GGA-PBEsol run on hexagonal close-packed Ni(0001), 10.0 Å film finished: surface energy = 2.2 J/m² [experiment: Ni (Fm-3m): mean surface energy 2.28 J/m²]
GGA-PBE run on Ga3PAsSb (P3m1), (11-20) surface, 4.1 Å film (remark: doubtful: it includes the strain energy of another functional's geometry) finished: surface energy = 0.4 J/m²
LDA run on CdZnSe2(010) (Pmc21, No. 26), 7.2 Å film finished: surface energy = 0.4 J/m²
GGA-PBEsol run on InCu3O2(0001) (R-3m, No. 166), 6.5 Å film finished: surface energy = 0.1 J/m²
Stillinger-Weber (force field) run on ZnS (R3m), (11-20) surface, 9.6 Å film finished: surface energy = 1.2 J/m²
LDA run on layered LiCoO2(11-20) (R-3m, No. 166), 8.5 Å film (remark: doubtful: it includes the strain energy of another functional's geometry) finished: surface energy = 2.5 J/m²
GGA-PBEsol run on FeB-type TiSi(010) (Pnma, No. 62), 7.2 Å film (remark: doubtful: it includes the strain energy of another functional's geometry) finished: surface energy = 2.2 J/m²
r²SCAN run on RhNiAl2(110) (P4/mmm, No. 123), 8.3 Å film finished: surface energy = 1.8 J/m²
GGA-PBE run on PtCo2Si6 (Immm), (001) surface, 22.8 Å film (remark: doubtful: it includes the strain energy of another functional's geometry) finished: surface energy = 1.7 J/m²
CHGNet 0.3.0+D3(BJ) (machine-learned potential) run on cubic RhSi(001) (P213, No. 198), 7.1 Å film finished: surface energy = 1.3 J/m²
r²SCAN+SOC run on VWN2(100) (Imm2, No. 44), 5.6 Å film (remark: doubtful: it includes the strain energy of another functional's geometry) finished: surface energy = 2.8 J/m²
PET-OMat-S (machine-learned potential) run on L10 TiGa (P4/mmm), (110) surface, 9.8 Å film finished: surface energy = 1.4 J/m²
r²SCAN run on Mn3As2 (C2/m), (010) surface, 3.5 Å film (remark: doubtful: it includes the strain energy of another functional's geometry) finished: surface energy = 0.8 J/m²
MACE-MPA-0+D3(BJ) (machine-learned potential) run on Ga3P2Sb (Imm2), (010) surface, 12.2 Å film finished: surface energy = 1.0 J/m²
GGA-PBEsol run on Nb2CN(11-20) (R-3m, No. 166), 6.3 Å film finished: surface energy = 3.0 J/m²
LDA run on NbP(11-20) (P-6m2, No. 187), 11.6 Å film (remark: doubtful: it includes the strain energy of another functional's geometry) finished: surface energy = 2.7 J/m²